Simulation summary

Co<sub>3</sub>Mo in I4/mmm, No. 139, on the lattice of MoPt3 by LDA => net magnetic moment 0.64 μB/atom